## RuTb18Pb8I18 [No. 164]
r²SCAN+rVV10 results
volume: 34.9 Å3/atom

## Ni3U3As4 [No. 220]
r2SCAN results
volume: 18.1 Å3/atom